Relaxed structures from a DFT study of Hf on Si's site at the Frank partial of interstitial type in Si (Fd-3m)

They can include metastable forms and reference structures, such as a clean host or a free molecule. Learned potentials proposed many of the starting structures, and made any amorphous part.

The defect in the dipole's cell (HfSi623, charge -2), relaxed in r2SCAN:
624
Lattice="20.0514 -20.3168 -0.0005 20.2121 20.3168 -0.0013 0 0 15.3992" pbc="T T T"
Si 25.345 -12.4 0.016
Si 25.361 -10.059 0.049
Si 18.631 -9.755 0.018
Si 14.096 -9.144 0.007
Si 20.883 -9.011 0.035
Si 14.131 -6.752 0.043
Si 27.795 2.929 0.028
Si 25.555 6.789 0.028
Si 18.809 9.021 0.033
Si 21.059 9.769 0.012
Si 14.344 12.396 0.02
Si 27.646 -9.536 0.09
Si 27.649 -7.16 0.099
Si 20.915 -6.659 0.07
Si 29.932 -6.653 0.076
Si 23.194 -5.974 0.086
Si 16.364 -5.886 0.064
Si 29.957 -4.297 0.102
Si 23.242 -3.597 0.12
Si 16.387 -3.508 0.112
Si 25.527 -2.885 0.138
Si 11.81 -2.798 0.118
Si 18.662 -2.733 0.117
Si 21.031 2.749 0.11
Si 23.302 3.53 0.097
Si 16.454 3.608 0.129
Si 23.327 5.909 0.052
Si 16.5 5.982 0.09
Si 9.775 6.56 0.124
Si 18.779 6.67 0.068
Si 12.042 7.136 0.109
Si 12.043 9.515 0.089
Si 14.327 10.052 0.053
Si 25.387 -0.461 0.181
Si 18.709 -0.362 0.178
Si 20.978 0.378 0.17
Si 14.168 2.899 0.159
Si 9.755 4.165 0.172
Si 14.182 0.482 0.274
Si 27.508 0.509 0.287
Si 11.923 -0.288 0.423
Si 8.305 -1.339 1.476
Si 6.017 -1.137 1.604
Si 31.347 1.34 1.638
Si 33.714 -1.137 1.718
Si 5.953 1.124 1.66
Si 33.631 1.121 1.675
Si 3.842 1.954 1.747
Si 22.088 18.348 1.74
Si 19.742 -19.146 1.764
Si 6.408 -4.772 1.842
Si 8.524 -3.634 1.843
Si 35.836 -1.946 1.77
Si 37.808 1.984 1.753
Si 33.265 4.787 1.849
Si 22.144 16.005 1.838
Si 19.94 19.159 1.764
Si 24.109 -16.062 1.873
Si 17.541 -15.989 1.85
Si 19.739 -15.2 1.863
Si 26.435 -13.253 1.941
Si 13.042 -13.197 1.877
Si 19.736 -12.868 1.902
Si 15.232 -12.222 1.895
Si 21.974 -12.144 1.92
Si 15.25 -9.86 1.928
Si 10.797 -9.556 1.895
Si 17.484 -9.011 1.947
Si 10.872 -7.185 1.888
Si 33.337 -4.741 1.913
Si 35.63 -4.251 1.876
Hf 29.26 -0.607 1.881
Si 31.13 3.661 1.861
Si 6.355 4.739 1.898
Si 28.816 7.219 1.892
Si 22.209 9.03 1.94
Si 28.895 9.589 1.892
Si 24.439 9.885 1.92
Si 17.717 12.153 1.918
Si 24.454 12.243 1.886
Si 19.953 12.882 1.897
Si 13.257 13.249 1.948
Si 26.64 13.218 1.867
Si 19.948 15.214 1.858
Si 28.738 -10.445 2.02
Si 22 -9.808 1.957
Si 24.278 -9.185 1.976
Si 31.007 -7.517 2.025
Si 24.308 -6.822 2.004
Si 17.513 -6.648 1.984
Si 26.588 -6.199 2.022
Si 12.978 -6.007 1.971
Si 19.777 -5.879 1.999
Si 26.666 -3.791 2.042
Si 12.98 -3.578 2.033
Si 19.817 -3.515 2.037
Si 29.006 -3.298 2.031
Si 22.104 -2.786 2.05
Si 15.235 -2.722 2.044
Si 24.457 2.742 2.026
Si 19.885 3.531 2.035
Si 26.701 3.625 2.014
Si 19.921 5.894 1.996
Si 26.707 6.048 1.958
Si 13.11 6.205 2.039
Si 22.183 6.667 1.977
Si 15.391 6.826 2.013
Si 8.689 7.493 2.034
Si 15.417 9.189 1.98
Si 17.693 9.817 1.955
Si 10.958 10.427 2.02
Si 22.122 -0.409 2.104
Si 24.385 0.348 2.148
Si 17.575 0.428 2.113
Si 17.599 2.803 2.056
Si 10.791 3.157 2.132
Si 13.071 3.801 2.075
Si 15.312 -0.33 2.171
Si 10.88 0.721 2.424
Si 8.829 -0.066 3.338
Si 5.039 -1.931 3.551
Si 32.526 -1.573 3.648
Si 7.152 1.595 3.58
Si 34.65 1.948 3.593
Si 20.755 -18.342 3.694
Si 2.884 -1.16 3.655
Si 36.841 -1.139 3.69
Si 30.893 0.18 3.685
Si 2.841 1.154 3.672
Si 36.805 1.177 3.667
Si 18.927 18.356 3.695
Si 20.818 -15.998 3.783
Si 23.037 -15.262 3.801
Si 16.44 -15.219 3.778
Si 16.406 -12.894 3.816
Si 23.067 -12.948 3.841
Si 18.624 -12.092 3.83
Si 11.944 -10.215 3.821
Si 9.722 -6.534 3.804
Si 5.201 -4.221 3.758
Si 9.749 -4.148 3.791
Si 32.251 -3.873 3.835
Si 7.439 3.881 3.819
Si 29.931 4.191 3.813
Si 34.479 4.241 3.766
Si 29.969 6.573 3.811
Si 32.094 7.74 3.807
Si 25.595 9.174 3.849
Si 27.749 10.246 3.818
Si 21.068 12.111 3.825
Si 27.811 12.608 3.797
Si 23.284 12.916 3.807
Si 16.623 12.956 3.841
Si 23.243 15.239 3.769
Si 16.653 15.27 3.803
Si 18.869 16.011 3.779
Si 25.349 -12.393 3.866
Si 25.367 -10.05 3.899
Si 18.636 -9.749 3.868
Si 27.653 -9.52 3.939
Si 14.098 -9.143 3.857
Si 20.889 -9.004 3.884
Si 27.656 -7.138 3.948
Si 14.132 -6.752 3.892
Si 20.926 -6.651 3.919
Si 23.209 -5.962 3.931
Si 16.366 -5.886 3.913
Si 27.895 2.839 3.937
Si 23.313 3.525 3.949
Si 23.332 5.905 3.904
Si 16.5 5.982 3.941
Si 18.78 6.67 3.918
Si 25.56 6.784 3.884
Si 18.809 9.021 3.883
Si 12.042 9.516 3.943
Si 21.06 9.769 3.862
Si 14.326 10.052 3.904
Si 14.344 12.394 3.872
Si 29.93 -6.589 3.976
Si 29.948 -4.206 4.003
Si 23.278 -3.583 3.959
Si 16.389 -3.507 3.961
Si 25.574 -2.865 3.971
Si 11.809 -2.799 3.968
Si 18.665 -2.733 3.966
Si 18.717 -0.362 4.029
Si 25.648 -0.438 4.041
Si 20.99 0.377 4.022
Si 21.039 2.748 3.962
Si 14.168 2.899 4.009
Si 16.454 3.608 3.979
Si 9.753 4.165 4.022
Si 9.774 6.56 3.975
Si 12.041 7.137 3.961
Si 27.991 0.332 4.07
Si 14.181 0.481 4.124
Si 11.922 -0.288 4.273
Si 8.301 -1.338 5.326
Si 6.013 -1.137 5.454
Si 5.949 1.125 5.511
Si 33.788 1.154 5.548
Si 31.539 1.46 5.518
Si 19.74 -19.143 5.616
Si 35.856 -1.951 5.62
Si 33.752 -1.11 5.568
Si 3.839 1.955 5.599
Si 37.805 1.987 5.609
Si 22.088 18.35 5.591
Si 19.94 19.161 5.616
Si 24.108 -16.061 5.723
Si 17.54 -15.986 5.7
Si 19.739 -15.198 5.712
Si 13.062 -13.174 5.731
Si 15.246 -12.208 5.747
Si 10.798 -9.558 5.746
Si 10.872 -7.186 5.739
Si 6.408 -4.771 5.692
Si 35.636 -4.251 5.728
Si 8.523 -3.633 5.692
Si 31.177 3.732 5.724
Si 6.354 4.74 5.748
Si 33.3 4.82 5.709
Si 28.818 7.218 5.745
Si 28.895 9.589 5.744
Si 24.454 12.242 5.736
Si 19.953 12.883 5.746
Si 26.64 13.218 5.717
Si 19.948 15.215 5.708
Si 22.143 16.008 5.687
Si 26.435 -13.252 5.79
Si 19.738 -12.866 5.752
Si 21.977 -12.141 5.769
Si 15.257 -9.85 5.779
Si 22.004 -9.804 5.806
Si 24.282 -9.178 5.826
Si 17.49 -9.005 5.796
Si 17.518 -6.643 5.833
Si 12.979 -6.008 5.821
Si 19.782 -5.874 5.846
Si 33.339 -4.733 5.755
Si 19.922 5.894 5.845
Si 26.716 6.035 5.81
Si 22.185 6.666 5.826
Si 22.21 9.029 5.789
Si 15.416 9.189 5.83
Si 17.692 9.819 5.805
Si 24.44 9.883 5.771
Si 17.717 12.154 5.768
Si 13.257 13.256 5.795
Si 28.738 -10.44 5.869
Si 31.008 -7.512 5.883
Si 24.312 -6.813 5.855
Si 26.595 -6.192 5.875
Si 26.642 -3.781 5.901
Si 12.98 -3.579 5.882
Si 19.827 -3.511 5.881
Si 28.92 -3.133 5.946
Si 22.12 -2.785 5.887
Si 15.235 -2.723 5.893
Si 22.168 -0.41 5.933
Si 24.453 0.337 5.95
Si 24.477 2.734 5.872
Si 17.601 2.802 5.905
Si 19.887 3.53 5.883
Si 26.722 3.606 5.858
Si 13.069 3.801 5.924
Si 13.109 6.206 5.888
Si 15.39 6.827 5.862
Si 8.689 7.497 5.883
Si 10.959 10.431 5.874
Si 15.313 -0.332 6.019
Si 17.577 0.427 5.96
Si 10.789 3.157 5.981
Si 28.837 -0.674 6.2
Si 10.877 0.722 6.272
Si 8.827 -0.066 7.187
Si 30.856 0.083 7.249
Si 5.037 -1.929 7.402
Si 7.15 1.596 7.43
Si 32.534 -1.579 7.475
Si 2.88 -1.16 7.508
Si 36.85 -1.14 7.545
Si 2.837 1.154 7.525
Si 36.844 1.175 7.549
Si 34.706 1.961 7.491
Si 18.934 18.354 7.549
Si 20.749 -18.342 7.551
Si 20.816 -15.997 7.634
Si 16.452 -15.212 7.634
Si 5.201 -4.219 7.607
Si 9.749 -4.149 7.64
Si 34.495 4.251 7.628
Si 27.811 12.607 7.647
Si 23.242 15.242 7.616
Si 18.872 16.01 7.631
Si 23.036 -15.262 7.651
Si 16.411 -12.889 7.669
Si 23.067 -12.947 7.691
Si 25.349 -12.391 7.716
Si 18.628 -12.09 7.682
Si 11.944 -10.215 7.674
Si 25.368 -10.047 7.749
Si 18.637 -9.748 7.718
Si 14.099 -9.142 7.707
Si 20.889 -9.005 7.734
Si 14.133 -6.751 7.742
Si 9.721 -6.534 7.654
Si 32.253 -3.872 7.675
Si 7.439 3.882 7.669
Si 29.934 4.19 7.665
Si 29.967 6.572 7.666
Si 25.563 6.778 7.731
Si 32.094 7.74 7.658
Si 18.808 9.022 7.731
Si 25.596 9.17 7.698
Si 21.058 9.771 7.709
Si 27.749 10.245 7.67
Si 21.067 12.112 7.673
Si 14.344 12.398 7.719
Si 23.282 12.921 7.654
Si 16.625 12.956 7.692
Si 16.655 15.271 7.655
Si 27.655 -9.518 7.789
Si 27.656 -7.135 7.799
Si 20.921 -6.654 7.769
Si 29.922 -6.555 7.811
Si 23.202 -5.969 7.783
Si 16.367 -5.885 7.762
Si 29.938 -4.154 7.845
Si 23.251 -3.593 7.816
Si 16.391 -3.506 7.808
Si 25.538 -2.886 7.836
Si 11.809 -2.8 7.817
Si 18.669 -2.732 7.81
Si 21.043 2.746 7.807
Si 27.885 2.819 7.797
Si 23.318 3.52 7.791
Si 16.452 3.607 7.825
Si 23.334 5.901 7.752
Si 16.499 5.982 7.788
Si 9.774 6.561 7.823
Si 18.777 6.671 7.765
Si 12.041 7.138 7.811
Si 12.042 9.517 7.794
Si 14.326 10.054 7.752
Si 25.532 -0.466 7.937
Si 18.728 -0.362 7.87
Si 21.009 0.374 7.853
Si 14.167 2.897 7.856
Si 9.753 4.165 7.871
Si 14.177 0.48 7.969
Si 11.92 -0.289 8.12
Si 27.79 0.3 8.084
Si 8.303 -1.338 9.175
Si 31.373 1.35 9.243
Si 6.015 -1.137 9.304
Si 33.732 -1.11 9.403
Si 5.949 1.125 9.361
Si 33.662 1.151 9.353
Si 22.088 18.348 9.446
Si 19.751 -19.145 9.484
Si 6.408 -4.77 9.541
Si 8.524 -3.632 9.542
Si 35.841 -1.944 9.467
Si 3.838 1.955 9.45
Si 37.82 1.986 9.486
Si 22.146 16.006 9.539
Si 19.94 19.159 9.473
Si 24.108 -16.061 9.573
Si 17.544 -15.986 9.555
Si 19.741 -15.198 9.566
Si 26.435 -13.251 9.64
Si 13.051 -13.193 9.58
Si 19.738 -12.866 9.603
Si 15.237 -12.217 9.597
Si 21.976 -12.142 9.62
Si 15.253 -9.857 9.629
Si 10.798 -9.556 9.597
Si 17.485 -9.01 9.646
Si 10.873 -7.186 9.589
Si 33.334 -4.734 9.602
Si 35.63 -4.247 9.576
Si 31.164 3.656 9.559
Si 6.354 4.74 9.597
Si 33.28 4.795 9.558
Si 28.818 7.219 9.598
Si 22.207 9.031 9.635
Si 28.896 9.588 9.596
Si 24.434 9.893 9.612
Si 17.719 12.152 9.617
Si 24.452 12.249 9.581
Si 19.954 12.882 9.596
Si 26.64 13.22 9.567
Si 13.256 13.257 9.642
Si 19.951 15.214 9.558
Si 28.738 -10.441 9.718
Si 22.001 -9.806 9.656
Si 24.279 -9.182 9.676
Si 31.003 -7.494 9.722
Si 24.306 -6.819 9.706
Si 17.513 -6.647 9.683
Si 26.588 -6.202 9.728
Si 12.978 -6.008 9.67
Si 19.776 -5.879 9.697
Si 12.981 -3.579 9.731
Si 19.814 -3.516 9.734
Si 22.101 -2.79 9.744
Si 15.235 -2.723 9.74
Si 24.462 2.739 9.728
Si 17.596 2.802 9.75
Si 19.881 3.531 9.724
Si 26.714 3.598 9.711
Si 19.919 5.894 9.691
Si 26.715 6.033 9.66
Si 13.111 6.2 9.735
Si 22.179 6.668 9.668
Si 15.391 6.825 9.71
Si 8.69 7.497 9.733
Si 15.418 9.188 9.677
Si 17.694 9.817 9.654
Si 10.956 10.441 9.717
Si 26.625 -3.794 9.757
Si 28.905 -3.152 9.813
Si 22.128 -0.414 9.796
Si 24.395 0.346 9.836
Si 17.571 0.427 9.797
Si 10.79 3.156 9.83
Si 13.071 3.797 9.772
Si 15.31 -0.332 9.863
Si 28.809 -0.711 10.113
Si 10.88 0.72 10.122
Si 8.83 -0.067 11.036
Si 30.835 0.066 11.102
Si 5.041 -1.931 11.252
Si 32.523 -1.59 11.317
Si 7.154 1.595 11.278
Si 34.61 1.937 11.312
Si 20.76 -18.342 11.409
Si 2.886 -1.161 11.359
Si 36.829 -1.141 11.396
Si 2.846 1.153 11.381
Si 36.775 1.174 11.385
Si 18.919 18.356 11.402
Si 20.819 -15.998 11.486
Si 23.037 -15.262 11.502
Si 16.44 -15.223 11.484
Si 16.402 -12.898 11.518
Si 23.067 -12.948 11.542
Si 18.62 -12.096 11.531
Si 11.944 -10.217 11.523
Si 9.722 -6.532 11.503
Si 5.203 -4.221 11.458
Si 9.751 -4.147 11.489
Si 32.247 -3.881 11.525
Si 7.439 3.881 11.518
Si 29.936 4.169 11.502
Si 34.479 4.234 11.476
Si 29.973 6.558 11.511
Si 32.092 7.737 11.506
Si 25.589 9.188 11.536
Si 27.748 10.25 11.517
Si 21.068 12.11 11.524
Si 27.811 12.611 11.496
Si 23.284 12.917 11.506
Si 16.625 12.955 11.539
Si 23.244 15.24 11.469
Si 16.656 15.27 11.499
Si 18.871 16.011 11.478
Si 25.349 -12.394 11.566
Si 25.367 -10.051 11.599
Si 18.631 -9.754 11.568
Si 27.653 -9.524 11.639
Si 14.097 -9.144 11.557
Si 20.883 -9.011 11.584
Si 27.652 -7.143 11.65
Si 14.131 -6.753 11.592
Si 20.915 -6.659 11.619
Si 23.195 -5.975 11.635
Si 16.363 -5.887 11.612
Si 23.293 3.533 11.635
Si 23.323 5.912 11.597
Si 16.5 5.982 11.638
Si 18.779 6.67 11.616
Si 25.545 6.805 11.56
Si 18.809 9.021 11.581
Si 12.045 9.507 11.629
Si 21.059 9.769 11.56
Si 14.328 10.05 11.599
Si 14.347 12.392 11.563
Si 29.919 -6.565 11.661
Si 29.931 -4.164 11.708
Si 23.238 -3.6 11.669
Si 16.385 -3.509 11.659
Si 25.525 -2.894 11.691
Si 11.811 -2.798 11.666
Si 18.659 -2.735 11.662
Si 18.695 -0.364 11.715
Si 20.956 0.378 11.696
Si 21.023 2.749 11.653
Si 27.874 2.826 11.656
Si 14.169 2.897 11.707
Si 16.454 3.607 11.676
Si 9.754 4.164 11.721
Si 9.774 6.559 11.672
Si 12.043 7.131 11.653
Si 25.503 -0.474 11.8
Si 14.183 0.48 11.82
Si 11.925 -0.288 11.97
Si 27.763 0.3 11.968
Si 8.306 -1.338 13.025
Si 31.323 1.334 13.118
Si 6.019 -1.137 13.154
Si 5.958 1.124 13.212
Si 33.621 1.143 13.222
Si 19.727 -19.146 13.323
Si 35.824 -1.947 13.321
Si 33.707 -1.119 13.257
Si 3.849 1.954 13.301
Si 37.786 1.981 13.317
Si 22.087 18.348 13.293
Si 19.938 19.159 13.318
Si 24.109 -16.062 13.423
Si 17.538 -15.991 13.402
Si 19.736 -15.202 13.414
Si 13.046 -13.198 13.429
Si 15.232 -12.221 13.446
Si 10.797 -9.555 13.444
Si 10.872 -7.185 13.438
Si 6.409 -4.771 13.392
Si 33.345 -4.749 13.442
Si 35.636 -4.252 13.421
Si 8.525 -3.633 13.392
Si 31.151 3.649 13.414
Si 6.355 4.738 13.447
Si 33.272 4.788 13.407
Si 28.817 7.219 13.436
Si 28.896 9.589 13.44
Si 24.454 12.244 13.434
Si 19.953 12.882 13.446
Si 26.64 13.219 13.417
Si 19.948 15.214 13.408
Si 22.144 16.006 13.388
Si 26.434 -13.255 13.489
Si 19.734 -12.87 13.452
Si 21.972 -12.146 13.469
Si 15.25 -9.861 13.479
Si 21.997 -9.811 13.506
Si 24.275 -9.188 13.526
Si 17.482 -9.013 13.496
Si 31.014 -7.543 13.546
Si 17.509 -6.651 13.533
Si 12.978 -6.007 13.52
Si 19.771 -5.883 13.547
Si 26.659 3.676 13.51
Si 19.919 5.894 13.544
Si 26.691 6.08 13.483
Si 22.18 6.668 13.523
Si 22.208 9.031 13.488
Si 15.417 9.189 13.528
Si 17.694 9.817 13.504
Si 24.438 9.886 13.467
Si 17.717 12.153 13.467
Si 13.26 13.243 13.487
Si 28.737 -10.448 13.567
Si 24.3 -6.825 13.557
Si 26.582 -6.215 13.579
Si 26.612 -3.807 13.608
Si 12.98 -3.578 13.582
Si 19.807 -3.52 13.584
Si 22.091 -2.793 13.595
Si 15.234 -2.723 13.593
Si 22.068 -0.417 13.624
Si 24.302 0.352 13.646
Si 17.597 2.803 13.604
Si 24.432 2.75 13.563
Si 19.881 3.531 13.581
Si 13.071 3.8 13.623
Si 13.11 6.205 13.586
Si 15.391 6.826 13.561
Si 8.688 7.491 13.583
Si 10.961 10.409 13.553
Si 28.892 -3.181 13.68
Si 15.311 -0.331 13.719
Si 17.572 0.428 13.658
Si 10.791 3.157 13.681
Si 28.741 -0.729 14.023
Si 10.883 0.721 13.972
Si 8.833 -0.067 14.887
Si 30.822 0.003 14.989
Si 5.041 -1.931 15.101
Si 7.158 1.595 15.131
Si 20.755 -18.344 15.243
Si 32.528 -1.635 15.192
Si 2.885 -1.161 15.206
Si 36.831 -1.142 15.241
Si 2.842 1.153 15.221
Si 36.772 1.173 15.233
Si 34.604 1.936 15.166
Si 18.921 18.356 15.246
Si 20.817 -16 15.333
Si 16.438 -15.224 15.332
Si 5.202 -4.22 15.307
Si 9.75 -4.148 15.34
Si 29.912 4.179 15.343
Si 34.477 4.233 15.323
Si 27.812 12.607 15.346
Si 23.243 15.239 15.318
Si 18.869 16.011 15.329
Si 23.035 -15.265 15.351
Si 23.064 -12.952 15.391
Si 16.401 -12.9 15.367
Si 18.619 -12.097 15.381
Si 11.942 -10.216 15.371
Si 9.721 -6.533 15.353
Si 32.255 -3.928 15.369
Si 7.441 3.881 15.369
Si 29.965 6.565 15.358
Si 32.087 7.739 15.354
Si 25.593 9.177 15.396
Si 27.749 10.246 15.366
Si 21.068 12.111 15.374
Si 23.284 12.917 15.356
Si 16.624 12.956 15.39
Si 16.653 15.27 15.352
